r2SCAN+rVV10//rev-vdW-DF2 predicts that H2(ads) → 2 H(ads) on acac-covered Mo(110) (2.3 ligands nm⁻²) (1.75 nm² cell, acac: acetylacetonate) (remark: the same calculation in rev-vdW-DF2 missed its lab check on clean surfaces' barriers; the layer has a lower arrangement that the search missed; the clean surface's cell may differ in width) has an energy of the transition state less that on the clean surface, both relative to the gas of -0.04 eV.
RPBE//rev-vdW-DF2 predicts that Ir(CH2CHCH2)(CO)3* dissociation to Ir(CO)3* + CH2CHCH2* on CH2CHCH2-precovered Ir(111) (3.1 CH2CHCH2 nm⁻²) (1.61 nm² surface supercell) (remark: the barrier may be far too high, as the path may not begin at the reactant's lowest pose; the clean surface was searched harder than the layer) has an energy of the transition state less that on the clean surface, both relative to the gas of 1.85 eV.
optB88-vdW//rev-vdW-DF2 predicts that the reaction N2H4* → 2 NH2* on Rh(111) precovered with 1.3 (Cp) per nm² (1.57 nm² cell) (remark: the same calculation in rev-vdW-DF2 missed its lab check on clean surfaces' barriers; the clean surface's cell may differ in width) has an energy of the transition state less that on the clean surface, both relative to the gas of 0.21 eV.
optB88-vdW//rev-vdW-DF2 gives CH3CH2I* dissociation to CH2CH2I* and H* on the Ru(0001) surface at a Cp precoverage of 1.9 nm⁻² (1.59 nm² surface supercell) (remark: the same calculation in rev-vdW-DF2 missed its lab check on clean surfaces' barriers; the saddle is mainly another motion than the bond's breaking; a reactant or product has no intact minimum; the clean surface's cell may differ in width; the clean surface's value is doubtful; further bonds break past the saddle) an energy of the transition state less that on the clean surface, both relative to the gas of 0.17 eV.
rev-vdW-DF2 gives Co(CH2CHCH2)(CO)3* dissociation to Co(CH2CHCH)(CO)3* + H* on the (111) face of Si-terminated CoSi2 carrying 6.1 CH2CHCH2 per nm² (1.49 nm² surface supercell) (remark: this method missed its lab check on clean surfaces' barriers; the surface itself rearranges; it binds differently on the clean surface) an energy of the transition state less that on the clean surface, both relative to the gas of 2.41 eV.